Calculated properties

A (111) slab of Sr$_{2}$RuH$_{6}$ (#225) (13.0 Å thick) was studied in HSE06, where its calculated direct gap E$_{g}$,dir equals 3.391 eV.
A (11-20) slab of CaMgAu$_{2}$ (#166) (4.7 Å thick) was studied in PET-OMAD-S (machine-learned potential), where its surface energy σ equals 0.74 J/m^2.